DFT results

4H-carborundum, Ag substitutional on Si (Ag_Si), 4H polytype, hexagonal (h) Si site, neutral, 3 unpaired electrons, averaged over directions by r2SCAN + T-matrix and Boltzmann transport (remark: this method missed its lab check; leaves out scattering by the defect's spin or reorientation; rough, as it's largely extrapolated to long waves) => phonon heat conductivity for 1 × 10²¹ defects per cubic centimeter at 300 K 52.6 W/(m K)